Simulation summary

Task: estimate the r2SCAN+rVV10 result for Ir at the Sb position (Ir_Sb) in stibnite Sb2S3 (Wyckoff position 4c, coordinated by 5 S at an average distance of 2.70 Å) (remark: this charge state isn't settled).
Answer: distance from the Ir atom to its nearest neighbour, S (charge -4) 2.35 Å and displacement of the Ir atom from the lattice site (charge -4) 0.42 Å